Calculated properties

Task: estimate the r2SCAN+rVV10 result for Ir on Pd's site in free-standing monolayer PdSe2 (pentagonal).
Answer: favoured charge state q for E_F in the middle of the gap 0.00 e